Computed values

Calculations on the reaction N-H* + Si2Cl6 → N-Si(SiCl3)Cl2* + HCl (first ligand exchange; SiCl3 = trichlorosilyl) on β-Si3N4(0001) with 6.0 NH2 and 6.0 NH per nm² (1.50 nm² cell) with transition-state theory on HSE06-D3(BJ)//r2SCAN+rVV10 (remark: r2SCAN+rVV10 missed its lab check on barriers) yield a base-10 logarithm of the per-site rate (s⁻¹, per free site) of barrier crossing from the gas at 1 Torr and 100 °C of 4.4, a base-10 logarithm of the per-site rate (s⁻¹, per free site) of barrier crossing from the gas at 1 Torr and 200 °C of 3.3, a base-10 logarithm of the per-site rate (s⁻¹, per free site) of barrier crossing from the gas at 1 Torr and 300 °C of 2.6, a base-10 logarithm of the per-site rate (s⁻¹, per free site) of barrier crossing from the gas at 1 Torr and 400 °C of 2.1, a log k (base 10, s⁻¹) referenced to the adsorbed state, T = 100 °C of 4.9 and a log k (base 10, s⁻¹) referenced to the adsorbed state, T = 200 °C of 6.6.

Calculations on the etch step (*O)3SiF + H2(g) → (*O)2SiHF + *OH (H2 breaking the Si-O back bond) on amorphous SiO2 with 4.1 OH per nm² (at the Si that starts bonded to F at 1.58, O at 1.60, O at 1.61 and O at 1.63 Å, whose 1.63 Å bond breaks, 1.45 nm² cell) with transition-state theory on RPBE//r2SCAN+rVV10 (remark: r2SCAN+rVV10 missed its lab check on barriers; one patch of a glass that a learned potential made; one site of one small amorphous model; the reference surface relaxed to a lower form; the surface is metastable, as it has a lower form) yield a log10 reaction rate (s⁻¹ per free site, from gas, 1 Torr, 25 °C) of -38.7, a log10 reaction rate (s⁻¹ per free site, from gas, 1 Torr, 250 °C) of -20.5 and a log10 reaction rate (s⁻¹ per free site, from gas, 1 Torr, 600 °C) of -10.8.

With transition-state theory on r2SCAN+rVV10, we obtain for the etch step NF3(g) → F (on 1 Ge) + NF2 (near the surface, with no covalent bond to it) (NF3 breaking its N-F bond) on bare Ge(111), with adatoms and rest atoms (2×2) (cell area 1.66 nm²) (remark: not checked against measurements; the path was followed in a higher electronic state) a log10 of the rate per empty site in s⁻¹ for gas-phase reactant at 1 Torr crossing the barrier at 25 °C of -0.1, a log10 of the rate per empty site in s⁻¹ for gas-phase reactant at 1 Torr crossing the barrier at 250 °C of 1.1, a log10 of the rate per empty site in s⁻¹ for gas-phase reactant at 1 Torr crossing the barrier at 600 °C of 2.0, a common logarithm of the elementary-step rate constant in s⁻¹ at 25 °C, referenced to the adsorbed state of 6.5 and a common logarithm of the elementary-step rate constant in s⁻¹ at 250 °C, referenced to the adsorbed state of 9.0.

With transition-state theory on ωB97M-V//r2SCAN+rVV10, we obtain for the etch step (*Si)2(*SiH)SiH + HCl(g) → (*Si)2SiHCl + *SiH2 (HCl breaking the Si-Si dimer bond) on (2×1)-reconstructed Si(100) carrying one H on every dimer atom (cell area 1.18 nm²) (remark: r2SCAN+rVV10 missed its lab check on barriers) a log10 of the rate per empty site in s⁻¹ for gas-phase reactant at 1 Torr crossing the barrier at 25 °C of -19.7, a log10 of the rate per empty site in s⁻¹ for gas-phase reactant at 1 Torr crossing the barrier at 250 °C of -9.9, a log10 of the rate per empty site in s⁻¹ for gas-phase reactant at 1 Torr crossing the barrier at 600 °C of -4.6 and a common logarithm of the elementary-step rate constant in s⁻¹ at 25 °C, referenced to the adsorbed state of -13.7.

With transition-state theory on r2SCAN+rVV10, we obtain for the reaction Si2H6(g) → Si2H5* + H* (dissociative adsorption) at the two atoms of one dimer (bare Ge and bare Ge) on clean Ge-terminated Si(001)-(2×1) (surface supercell of 2.36 nm²) (remark: this method missed its lab check on barriers) a base-10 logarithm of the per-site rate (s⁻¹, per free site) of barrier crossing from the gas at 1 Torr and 400 °C of 1.8, a base-10 logarithm of the per-site rate (s⁻¹, per free site) of barrier crossing from the gas at 1 Torr and 600 °C of 1.8, a base-10 logarithm of the per-site rate (s⁻¹, per free site) of barrier crossing from the gas at 1 Torr and 800 °C of 1.9, a base-10 logarithm of the per-site rate (s⁻¹, per free site) of barrier crossing from the gas at 1 Torr and 1000 °C of 1.9, a log k (base 10, s⁻¹) referenced to the adsorbed state, T = 400 °C of 8.5 and a log k (base 10, s⁻¹) referenced to the adsorbed state, T = 600 °C of 9.3.

Calculations on the reaction (O)2Hf(C5H5)(NMe2)* + H2O → (O)2Hf(C5H5)(OH)* + HNMe2 (co-reactant's ligand exchange; following O-H* + HfCp(NMe2)3 → O-Hf(C5H5)(NMe2)2* + HNMe2 and then O-H* + O-Hf(C5H5)(NMe2)2* → (O)2Hf(C5H5)(NMe2)* + HNMe2; the grafted Hf is bonded to three O of the surface) on hydroxylated monoclinic HfO2(-111), with 2.3 terminal OH and 2.3 bridging OH per nm² (1.31 nm² cell) with transition-state theory on ωB97M-V//r2SCAN+rVV10 (remark: r2SCAN+rVV10 missed its lab check on barriers; the barrier may be largely the molecule's release from another site) yield a base-10 logarithm of the per-site rate (s⁻¹, per free site) of barrier crossing from the gas at 1 Torr and 400 °C of 4.7, a log k (base 10, s⁻¹) referenced to the adsorbed state, T = 100 °C of 1.3, a log k (base 10, s⁻¹) referenced to the adsorbed state, T = 200 °C of 3.8, a log k (base 10, s⁻¹) referenced to the adsorbed state, T = 300 °C of 5.5 and a log k (base 10, s⁻¹) referenced to the adsorbed state, T = 400 °C of 6.6.

With transition-state theory on HSE06-D3(BJ)//r2SCAN+rVV10 with a CCSD(T) cluster correction, we obtain for the reaction H(g) + SiH2Cl* → SiH2* + HCl(g) (abstraction by a radical) at a surface C atom on (000-1)-oriented 4H-SiC with an otherwise H-saturated surface (one C neighbour carrying H, 0.98 nm² slab cell) (remark: r2SCAN+rVV10 missed its lab check on barriers) a log10 reaction rate (s⁻¹ per free site, from the gas, 1 Torr, 1100 °C) of 2.5, a log10 reaction rate (s⁻¹ per free site, from the gas, 1 Torr, 1350 °C) of 3.0 and a log10 reaction rate (s⁻¹ per free site, from the gas, 1 Torr, 1600 °C) of 3.4.

With transition-state theory on rev-vdW-DF2//r2SCAN+rVV10, we obtain for the etch step *Mg + *OH + HCl(g) → *Mg-Cl + H2O(g) (HCl turning OH into H2O; once the site has reacted with 1 HCl) on bare (100) surface of MgO (in-plane cell area of 1.41 nm²) (remark: not checked against measurements; the products lie above the transition state) a log10 reaction rate (s⁻¹ per free site, from gas, 1 Torr, 250 °C) of 0.1, a log10 reaction rate (s⁻¹ per free site, from gas, 1 Torr, 600 °C) of 1.3, a decadic logarithm of the barrier-crossing rate constant in s⁻¹ from the adsorbed state at 25 °C of -3.5, a decadic logarithm of the barrier-crossing rate constant in s⁻¹ from the adsorbed state at 250 °C of 3.6 and a decadic logarithm of the barrier-crossing rate constant in s⁻¹ from the adsorbed state at 600 °C of 7.3.